DFT (r2SCAN) gives a neutral Ga-on-Y antisite defect in Y2PtCu4Ga3 (P-4m2, no. 115) (30-atom cell, from the pure elements) a formation energy of 3.10 eV.

hybrid DFT (HSE06) predicts that a neutral In-on-Ba antisite defect in Ba2Pd3In (R-3m, no. 166) (24-atom cell, from the pure elements) (remark: doubtful: it includes the strain energy of another functional's geometry) has a formation energy of -0.18 eV.

DFT (r2SCAN) gives a neutral C interstitial in Y3O (P6322, no. 182) (24-atom cell, Y-rich) a formation energy of -0.72 eV.

PET-OMat-S (machine-learned potential) gives a neutral native N interstitial in Ti4VCrN6 (C2/m, no. 12) (24-atom cell, from the pure elements) a formation energy of 3.30 eV.

DFT (r2SCAN) gives a neutral C interstitial in MnFeCoNi (I-4m2, no. 119) (32-atom cell, from the pure elements) (remark: doubtful: it includes the strain energy of another functional's geometry) a formation energy of 1.41 eV.

PET-OMAD-S (machine-learned potential) predicts that a neutral Bi-on-Ag antisite defect in Ag4InBi (F-43m, no. 216) (24-atom cell, from the pure elements) has a formation energy of 0.50 eV.

MACE-MPA-0 (machine-learned potential) predicts that a neutral Se-site vacancy (site 1 of 2) in PtSeTe (C2/m, no. 12) (36-atom cell, from the pure elements) (remark: doubtful: it includes the strain energy of another functional's geometry) has a formation energy of 1.63 eV.

DFT-PBEsol gives a neutral Al-on-Rh antisite in Rh2CuAl (P4/mmm) (32-atom cell, from the pure elements) a formation energy of -0.38 eV.

PET-MAD-S 1.6 (machine-learned potential) predicts that a neutral N interstitial in TiMoAl6 (P4/mmm, no. 123) (32-atom cell, from the pure elements) has a formation energy of -0.14 eV.

MS-PBEl predicts that a neutral Ti-on-Co antisite defect (site 2 of 3) in Ti2WCo9 (R3m, no. 160) (36-atom cell, from the pure elements) (remark: doubtful: it includes the strain energy of another functional's geometry) has a formation energy of 0.22 eV.

rVV10 gives a neutral native O interstitial in MgSnO2 (Aem2, no. 39) (32-atom cell, from the pure elements) a formation energy of -0.82 eV.

PET-OMAD-S (machine-learned potential) gives a neutral Sc-site vacancy (next to 8 Pd and 6 Sc) in Sc4Pd3Zn (P4/mmm, no. 123) (32-atom cell, from the pure elements) a formation energy of 2.38 eV.

optB88-vdW gives a neutral Sn-on-Pd antisite defect in Ca2RhPdSn4 (Amm2, no. 38) (32-atom cell, from the pure elements) (remark: doubtful: it includes the strain energy of another functional's geometry) a formation energy of 2.13 eV.

DFT-PBEsol gives a neutral Nb-site vacancy in TiHf2NbC4 (P2/m, no. 10) (32-atom cell, from the pure elements) a formation energy of 8.23 eV.

hybrid DFT (HSE06) predicts that a neutral Ar interstitial in Mg2Pt6B (P4/mmm, no. 123) (36-atom cell, from the pure elements) (remark: doubtful: it includes the strain energy of another functional's geometry) has a formation energy of 6.57 eV.

vdW-DF3-opt2 gives a neutral P-on-As antisite defect in InAl3P3As (Pmm2, no. 25) (64-atom cell, from the pure elements) (remark: doubtful: it includes the strain energy of another functional's geometry) a formation energy of -0.25 eV.

DFT (r2SCAN) predicts that a neutral Y-site vacancy in Y2Pt4Al3Ge (P-4m2, no. 115) (30-atom cell, from the pure elements) has a formation energy of 4.17 eV.

OFR2 predicts that a neutral N vacancy (next to 3 Hf and 3 Zr) in HfZr3Sn2N2 (P3m1) (32-atom cell, from the pure elements) (remark: doubtful: it includes the strain energy of another functional's geometry) has a formation energy of 3.89 eV.

rVV10 predicts that a neutral Se-site vacancy (site 2 of 4) in HfSnPt2Se8 (C2/m, no. 12) (24-atom cell, from the pure elements) has a formation energy of 1.87 eV.

hybrid DFT (HSE06) predicts that a neutral Ga-site vacancy (site 3 of 3) in ordered Ga0.375Al0.625Sb (R3m, no. 160) (48-atom cell, from the pure elements) (remark: doubtful: it includes the strain energy of another functional's geometry) has a formation energy of 3.18 eV.

DFT (r2SCAN) gives a neutral O-site vacancy (site 2 of 3) in SrCaAl4O8 (Imm2, no. 44) (42-atom cell, from the pure elements) a formation energy of 6.37 eV.

rMS-RPBEl gives a neutral He interstitial in La14AlSn (P4/mmm, no. 123) (32-atom cell, from the pure elements) (remark: doubtful: it includes the strain energy of another functional's geometry) a formation energy of 1.54 eV.

BLYP gives a neutral In-site vacancy (next to 2 As and 2 S) in AgIn3As2S2 (P-4m2, no. 115) (32-atom cell, from the pure elements) (remark: doubtful: it includes the strain energy of another functional's geometry) a formation energy of 2.40 eV.

DFT (r2SCAN) gives a neutral Zn-site vacancy (site 1 of 2) in SnZnO2 (P-1, no. 2) (32-atom cell, from the pure elements) a formation energy of 2.19 eV.